Calculated properties

crystal, space group, case, theory, remark, result
diamond cubic elemental silicon, "Fd-3m, no. 227", "Ga–C complex (Ga_Si–C_i), net spin 1 μB at charge 0 and 0 μB at charge -1, in a metastable form at charge 0", HSE, -, ΔQ in the one-dimensional configuration coordinate diagram (0/-1) 1.05 amu^½ Å; largest shift in atomic position between the relaxed 0 and -1 charge states 0.12 Å
beta-trisilicon tetranitride, -, "substitutional Ir impurity at the Si site (IrSi), net spin 2 μB at charge -1 and 1 μB at charge -2", HISS, the spin is unsure, ΔQ in the one-dimensional configuration coordinate diagram (-1/-2) 3.36 amu^½ Å; largest shift in atomic position between the relaxed -1 and -2 charge states 0.30 Å
α-quartz silicon dioxide, "P3221, no. 154", "Ag interstitial defect (Ag_i), net spin 1 μB at charge +2 and 0 μB at charge +1", r²SCAN, one charge would lose its carrier to a band, ΔQ in the one-dimensional configuration coordinate diagram (+2/+1) 2.72 amu^½ Å; largest shift in atomic position between the relaxed +2 and +1 charge states 0.18 Å
α-aluminium oxide, -, "substitutional Ru impurity at the Al site (RuAl), net spin 2 μB at charge -3 and 1 μB at charge -4, in a metastable form at charge -3", HSE, one charge is never the lowest (negative U); an unsure charge correction, ΔQ in the one-dimensional configuration coordinate diagram (-3/-4) 9.25 amu^½ Å; largest shift in atomic position between the relaxed -3 and -4 charge states 1.19 Å
wurtzite gallium(III) nitride, "P63mc, no. 186", "Mn–vacancy complex (MnGa–VGa), net spin 4 μB at charge +1 and 5 μB at charge 0", HISS, the spin is unsure, ΔQ in the one-dimensional configuration coordinate diagram (+1/0) 1.58 amu^½ Å; largest shift in atomic position between the relaxed +1 and 0 charge states 0.15 Å
monoclinic ZrO2, P21/c, "vacancy of Zr, net spin 1 μB at charge -1 and 0 μB at charge -2, in a metastable form at charge -1", HSE, one charge is never the lowest (negative U), ΔQ in the one-dimensional configuration coordinate diagram (-1/-2) 3.74 amu^½ Å; largest shift in atomic position between the relaxed -1 and -2 charge states 0.43 Å
4H-carborundum, "P63mc, no. 186", "substitutional vanadium impurity at the Si site, on the quasi-cubic site of Si, net spin 0 μB at charge +1 and 1 μB at charge 0", r²SCAN, -, ΔQ in the one-dimensional configuration coordinate diagram (+1/0) 0.57 amu^½ Å; largest shift in atomic position between the relaxed +1 and 0 charge states 0.05 Å
m-hafnium dioxide, -, "Hf monovacancy (VHf), net spin 0 μB at charge 0 and 1 μB at charge -1", HISS, -, ΔQ in the one-dimensional configuration coordinate diagram (0/-1) 5.45 amu^½ Å; largest shift in atomic position between the relaxed 0 and -1 charge states 0.81 Å
monoclinic indium gallium zinc oxide, "P2/m, no. 10", "vacancy–H complex (V_Zn–H_i), with its cations ordered, net spin 1 μB at charge 0 and 0 μB at charge -1", HISS, one charge is never the lowest (negative U), ΔQ in the one-dimensional configuration coordinate diagram (0/-1) 4.78 amu^½ Å; largest shift in atomic position between the relaxed 0 and -1 charge states 0.38 Å